According to r2SCAN, NbTiBa2O6 [P4/mmm, tetragonal] has an E_form of -3.28 eV/atom.